Within r2SCAN with half a core hole, an O atom (neighbours Ga at 1.90 Å (which has 4 O), Ga at 2.02 Å (5 O), Zn at 2.06 Å (4 O), Zn at 2.12 Å (4 O); 3.36 Å from the defect) at an O vacancy (charge +2; the missing O was bonded to 1 Ga and 2 Zn; nearest metals Zn at 1.8 Å, Zn at 1.8 Å, Ga at 2.9 Å, Zn at 3.1 Å and Zn at 3.5 Å) in amorphous gallium zinc oxide with an atomic Ga:Zn ratio of 1:5 (spectrum broadened by 1 eV, photon energies calibrated using the experimental ZnO peak) (remark: not checked against measurements; a learned potential made the glass) is found to have an O K-edge absorption intensity at the top of peak 1 of 3 (as a cross section) of 1.15 Mb, an O K-edge XAS intensity at the top of peak 2 of 3 (as a cross section) of 0.94 Mb and an O K-edge XANES intensity at the top of peak 3 of 3 (as a cross section) of 0.98 Mb. The recoil ejection of HfF from the surface of amorphous HfO2 after 7.5 per nm² O-to-2 F replacements on the bare surface (outward-normal kick to HfF (1× Hf-O, 5× Hf-F surface bonds, Hf at −2.21 Å relative to the highest atom), 1.19 nm² cell area, 0 K, one trajectory, 15.19 eV recoil, fragment comprising the kicked atoms and ligands that remained bound to them, less any that dissociated) was studied in r2SCAN molecular dynamics (remark: may be off, as the trajectory didn't conserve energy well; a learned potential made the glass), where its Δz of the departing fragment at 14.75 fs equals 0.56 Å, its Δz of the departing fragment at 27.58 fs equals 1.00 Å, its Δz of the departing fragment at 46.87 fs equals 1.57 Å, its Δz of the departing fragment at 65.16 fs equals 2.02 Å, its Δz of the departing fragment at 87.57 fs equals 2.51 Å and its Δz of the departing fragment at 116.18 fs equals 3.02 Å. A C atom (in a molecule with no bond to the surface; bonded to 3 H and N; one of 6 alike) of intact adsorbed B(NMe2)3 on α-cristobalite SiO2(101) with 4.9 single silanols per nm² (coverage 0.61 per nm²) was studied in PBEsol ΔSCF on r2SCAN+rVV10 geometries (remark: its lab check passed, but had no case like this), where its C 1s core ionization energy (relative to the vacuum level of the surface with no adsorbate, calibrated using one experimental peak) equals 291.21 eV. The etch step *AlCl + HCl(g) → *AlCl-Cl + H (on 1 O) (HCl splitting its H-Cl bond; once the site has reacted with 1 HCl) on bare (1-102) surface of α-Al2O3 (cell area 1.22 nm²) was studied in r2SCAN+rVV10 (remark: not checked against measurements; other bonds change too), where its product energy relative to the separated reactants equals -1.38 eV.